First-principles data

Q: What does PBE give for a neutral As-on-In antisite (site 2 of 2) in In4GaAs5 (space group Cm) (30-atom cell, from the pure elements)?
A: The ΔEf is 1.53 eV.